Simulation summary

According to r2SCAN, NbRuCo [P63/mmc] has an average DOS within approximately ±0.2 eV of the Fermi level of 0.683 states/eV per atom.
According to PBEsol, ScPt2Zn [P4/mmm] has an average DOS within approximately ±0.2 eV of the Fermi level of 0.267 states/eV per atom and a mean magnitude of the group velocity on the Fermi surface of 7.769 10⁵ m/s.